Simulation summary

V4SnC2Se (P-6m2), (11-20) surface, 4.6 Å film
functional: HSE06 hybrid DFT
density of states within about 0.2 eV of the Fermi level: 0.328 states/eV per atom

(010) Ti3C2N surface (Immm), 8.5 Å film
functional: r2SCAN meta-GGA
density of states within about 0.2 eV of the Fermi level: 0.203 states/eV per atom

(001) Au6Ag5Cu surface (Immm), 18.2 Å film
functional: r2SCAN meta-GGA
density of states within about 0.2 eV of the Fermi level: 0.301 states/eV per atom

TiTaNbIr (F-43m), (110) surface, 13.4 Å film
functional: r2SCAN meta-GGA
density of states within about 0.2 eV of the Fermi level: 0.836 states/eV per atom

PdAuNiSn2 (P3m1)
functional: vdW-DF3-opt1
density of states within about 0.2 eV of the Fermi level: 0.416 states/eV per atom

TaNbWSi6 (Fmm2)
functional: HSE06 hybrid DFT
density of states within about 0.2 eV of the Fermi level: 0.213 states/eV per atom

(11-20) CaLaRh4In2 surface (P-6m2), 4.5 Å film
functional: optB88-vdW
density of states within about 0.2 eV of the Fermi level: 0.837 states/eV per atom

(100) Ta3NbV surface (C2/m), 6.6 Å film
functional: r2SCAN meta-GGA
density of states within about 0.2 eV of the Fermi level: 1.399 states/eV per atom

ZrTa2Al4 (I4/mmm)
functional: r2SCAN+SOC
density of states within about 0.2 eV of the Fermi level: 0.269 states/eV per atom

(11-20) YPt2Al surface (R-3m), 4.3 Å film
functional: r2SCAN+D3(BJ)+SOC
remark: doubtful
density of states within about 0.2 eV of the Fermi level: 0.323 states/eV per atom

Mn5Al (Cmmm)
functional: PBEsol+SOC
density of states within about 0.2 eV of the Fermi level: 1.100 states/eV per atom
largest spin moment on one atom: 2.508 μB
largest orbital moment on one atom, in size: 0.008 μB

(110) RhPt surface (I41/amd), 6.8 Å film
functional: r2SCAN meta-GGA
density of states within about 0.2 eV of the Fermi level: 1.565 states/eV per atom